Calculated properties

PdSbAs in Pmn21 by HSE06 → θD from elastic constants 274.0 K